| Formula | Space group | Case | Method | Remark | Result |
|---|---|---|---|---|---|
| polar orthorhombic ZrO2 | - | F at an interstitial site | DD-RSH-CAM | the guest may have taken a host atom's site | nearest-neighbour F–Zr distance, charge state +1 2.13 Å |
| monoclinic HfZrO4 (hafnium zirconium oxide) | P21, no. 4 | F at an interstitial site, an ordered alloy | HSE06 | - | nearest-neighbour F–Zr distance, charge state -1 2.17 Å |